DFT results

Within r2SCAN meta-GGA, Ag2 In1 (Cmcm, no. 63) is found to have a bulk elastic modulus of 84 GPa.

Within r2SCAN meta-GGA, La4Y3ScS8 (R-3m) is found to have a bulk elastic modulus of 91 GPa.

Within r2SCAN meta-GGA, Cu1 Ni1 Sc2 (P4/mmm, no. 123) is found to have a bulk elastic modulus of 106 GPa.

Within r2SCAN+U, F5 V1 Y1 (C2/c, no. 15) is found to have a bulk elastic modulus of 94 GPa.

Within r2SCAN+rVV10, Au1 F2 (Cmce, no. 64) is found to have a bulk elastic modulus of 52 GPa.

Within r2SCAN meta-GGA, Cu5 O13 Sc5 (P1, no. 1) is found to have a bulk elastic modulus of 150 GPa.

Within r2SCAN meta-GGA, B12 Y1 (Fm3̄m, no. 225) is found to have a bulk elastic modulus of 223 GPa.

Au3 Ga1 Sr2 (Pmm2, no. 25) was studied in r2SCAN meta-GGA, where its bulk elastic modulus equals 56 GPa.

Within r2SCAN+U, Bi1 Ca1 Mn2 O6 (Pmn2₁, no. 31) is found to have a bulk elastic modulus of 175 GPa.

Within r2SCAN+rVV10, NbOF3 (Cmcm) is found to have a bulk elastic modulus of 72 GPa.

Within r2SCAN+rVV10, As1 Ba1 F1 (Cmcm, no. 63) is found to have a bulk elastic modulus of 50 GPa.

Within r2SCAN meta-GGA, vysotskite (PdS) is found to have a bulk elastic modulus of 124 GPa.

Within r2SCAN meta-GGA, Zr4GeSi3 (Pm) is found to have a bulk elastic modulus of 145 GPa.

Au5 Cu4 Pd1 (P4/mmm, no. 123) was studied in r2SCAN meta-GGA, where its bulk elastic modulus equals 160 GPa.

Ca1 Mg1 P2 Pd5 (P4/mmm, no. 123) was studied in r2SCAN meta-GGA, where its bulk elastic modulus equals 136 GPa.

Al1 Au1 Cu2 Se4 (I4̄2m, no. 121) was studied in r2SCAN meta-GGA, where its bulk elastic modulus equals 72 GPa.